LAK on r2SCAN geometries gives an O atom (bonded to 2 In, 1 Ga and 1 Zn; to 1 In, 1 Ga and 1 Zn without the defect; 2.55 Å from the defect) at an O vacancy (charge +2; the missing O was bonded to 1 In, 1 Ga and 2 Zn; nearest metals Ga at 2.4 Å, In at 2.5 Å, Zn at 2.5 Å, Zn at 2.8 Å and Ga at 3.2 Å) in a-InGaZnO4 at a low density of 5.53 g/cm³ (remark: such values missed their lab check; a learned potential made the glass) an electric quadrupole coupling constant C_Q of the O-17 nucleus of -2.76 MHz.